At the HSE06 level, a Cl-for-O substitution (Cl<sub>O</sub>) in α-BeO (with the pure elements as reservoirs) (remark: not checked against measurements) shows a formation energy with the Fermi level at midgap of 6.21 eV, a lowest-formation-energy charge state at midgap of 1 e, a defect formation energy ΔH<sub>D</sub>,q (q = +1, E<sub>F</sub> = E<sub>V</sub>) of 1.43 eV and a defect formation energy ΔH<sub>D</sub>,q (q = -1, E<sub>F</sub> = E<sub>V</sub>) of 17.99 eV.

At the r2SCAN with HSE06 band edges level, B on Ti's site in tetragonal BaTiO3 (space group P4mm) (with the pure elements as reservoirs) (remark: the perfect host is probably unstable at 0 K; not checked against measurements) shows a formation energy with the Fermi level at midgap of 4.63 eV and a lowest-formation-energy charge state at midgap of -1 e.

At the rev-vdW-DF2 with HSE06 band edges level, Al at an interstitial site (Al<sub>i</sub>) in wurtzite GaN (with the pure elements as reservoirs) (remark: a lower state may be missing; an unsure finite-size correction; not checked against measurements) shows a formation energy with the Fermi level at midgap of 3.57 eV and a lowest-formation-energy charge state at midgap of 3 e.

According to HSE06, a C-for-Ti substitution (C<sub>Ti</sub>) in tetragonal TiPbO<sub>3</sub> (with the pure elements as reservoirs) (remark: a hybrid suits this metal reservoir poorly; not checked against measurements) has a formation energy with the Fermi level at midgap of 6.62 eV, a lowest-formation-energy charge state at midgap of 0.00 e, a defect formation energy ΔH<sub>D</sub>,q (q = +2, E<sub>F</sub> = E<sub>V</sub>) of 6.42 eV and a defect formation energy ΔH<sub>D</sub>,q (q = 0, E<sub>F</sub> = E<sub>V</sub>) of 6.62 eV.

At the HSE06 level, a B atom occupying a Zn lattice site in ZnTe (atoms exchanged with reservoirs of the pure elements) (remark: not checked against measurements) shows a formation energy with the Fermi level at midgap of 3.13 eV, a lowest-formation-energy charge state at midgap of 1 e, a defect formation energy ΔH<sub>D</sub>,q (q = +1, E<sub>F</sub> = E<sub>V</sub>) of 1.97 eV and a defect formation energy ΔH<sub>D</sub>,q (q = -1, E<sub>F</sub> = E<sub>V</sub>) of 5.58 eV.

According to HSE06, an Ag-for-Ga substitution (Ag<sub>Ga</sub>) in GaInZnO<sub>4</sub> (space group #160) (with the pure elements as reservoirs) (remark: not checked against measurements) has a formation energy with the Fermi level at midgap of 6.23 eV, a lowest-formation-energy charge state at midgap of 0.00 e, a defect formation energy ΔH<sub>D</sub>,q (q = 0, E<sub>F</sub> = E<sub>V</sub>) of 6.23 eV and a defect formation energy ΔH<sub>D</sub>,q (q = -1, E<sub>F</sub> = E<sub>V</sub>) of 7.97 eV.

According to r2SCAN with HSE06 band edges, interstitial Ag in alpha-quartz SiO2 (space group P3221) (with the pure elements as reservoirs) (remark: a lower state may be missing; not checked against measurements) has a formation energy with the Fermi level at midgap of 2.64 eV and a lowest-formation-energy charge state at midgap of 1 e.

At the rev-vdW-DF2 with HSE06 band edges level, interstitial As in InAl7N8 (space group Cm) (an ordered alloy, with the pure elements as reservoirs) (remark: a lower state may be missing; not checked against measurements) shows a formation energy with the Fermi level at midgap of 7.53 eV and a lowest-formation-energy charge state at midgap of 0.00 e.

At the HSE06 level, Cl on O's site in α-TeO2 (space group P41212) (with the pure elements as reservoirs) (remark: not checked against measurements) shows a formation energy with the Fermi level at midgap of 1.87 eV, a lowest-formation-energy charge state at midgap of 1 e, a defect formation energy ΔH<sub>D</sub>,q (q = +1, E<sub>F</sub> = E<sub>V</sub>) of -0.23 eV and a defect formation energy ΔH<sub>D</sub>,q (q = -1, E<sub>F</sub> = E<sub>V</sub>) of 5.71 eV.

According to rev-vdW-DF2 with HSE06 band edges, Si at an interstitial site (Si<sub>i</sub>) in 2H-MoSe<sub>2</sub> (with the pure elements as reservoirs) (remark: a lower state may be missing; not checked against measurements) has a formation energy with the Fermi level at midgap of 3.03 eV and a lowest-formation-energy charge state at midgap of 2 e.

At the rev-vdW-DF2 with HSE06 band edges level, a Mn-for-Al substitution (Mn<sub>Al</sub>) in cubic AlSb (with the pure elements as reservoirs) (remark: not checked against measurements) shows a formation energy with the Fermi level at midgap of 1.21 eV and a lowest-formation-energy charge state at midgap of -1 e.

According to r2SCAN+rVV10 with HSE06 band edges, a Zn-for-As substitution (Zn<sub>As</sub>) in As<sub>2</sub>Se<sub>3</sub> (space group #12) (on the 4i site with 6 Se neighbours at a mean 2.68 Å, with the pure elements as reservoirs) (remark: not checked against measurements) has a formation energy with the Fermi level at midgap of -0.96 eV and a lowest-formation-energy charge state at midgap of -1 e.

According to r2SCAN+rVV10 with HSE06 band edges, a Sn-for-In substitution (Sn<sub>In</sub>) in AlIn<sub>3</sub>As<sub>4</sub> (space group #215) (an ordered alloy, with the pure elements as reservoirs) (remark: not checked against measurements) has a formation energy with the Fermi level at midgap of 0.41 eV and a lowest-formation-energy charge state at midgap of 1 e.

At the HSE06 level, B on Ga's site in beta-Ga2O3 (space group C2/m) (on the 4i site with 4 O neighbours at a mean 1.85 Å, with the pure elements as reservoirs) (remark: not checked against measurements) shows a formation energy with the Fermi level at midgap of -0.35 eV, a lowest-formation-energy charge state at midgap of 0.00 e, a defect formation energy ΔH<sub>D</sub>,q (q = +2, E<sub>F</sub> = E<sub>V</sub>) of -1.70 eV, a defect formation energy ΔH<sub>D</sub>,q (q = +1, E<sub>F</sub> = E<sub>V</sub>) of -1.23 eV and a defect formation energy ΔH<sub>D</sub>,q (q = 0, E<sub>F</sub> = E<sub>V</sub>) of -0.35 eV.

According to r2SCAN with HSE06 band edges, an Au-for-Zn substitution (Au<sub>Zn</sub>) in ordered inverse spinel SnZn<sub>2</sub>O<sub>4</sub> (space group #91) (on the 4c site with 4 O neighbours at a mean 1.99 Å, with the pure elements as reservoirs) (remark: not checked against measurements) has a formation energy with the Fermi level at midgap of 5.13 eV and a lowest-formation-energy charge state at midgap of 0.00 e.

At the r2SCAN with HSE06 band edges level, an As-for-F substitution (As<sub>F</sub>) in rhombohedral AlF<sub>3</sub> (with the pure elements as reservoirs) (remark: not converged with the cell's size; not checked against measurements) shows a formation energy with the Fermi level at midgap of 9.83 eV and a lowest-formation-energy charge state at midgap of 1 e.